Calculated properties

compound	symmetry	system	theory	result
Li3Au2I5	C2221	gap: HSE06, wavelength: 589, thickness: 500	r²SCAN+rVV10 with independent particles and HSE06's gap, at long wavelengths	long-wave refractive index by independent particles 2.05; long-wave birefringence by independent particles 0.086
orthorhombic Hg2AsCl	#51	-	r²SCAN+D4	mean electron effective mass 0.11 m_e